Computed values

| Compound | Space group | System | Method | Remark | Result |
|---|---|---|---|---|---|
| LaAs3O9 | C2221, #20 | neutral vacant O site (VO) (site 5 of 5), 26-atom host supercell | PBEsol+D3 | - | computed largest Eg near the Fermi energy 2.928 eV; computed E_LUMO − E_HOMO 2.928 eV |
| HgZnSeTe | R3m, #160 | substitutional In on the Zn site (InZn), 1 of 7 replaced | HSE06 hybrid DFT | doubtful | computed largest Eg near the Fermi energy 0.499 eV; net spin magnetisation per cell 1 Bohr magnetons |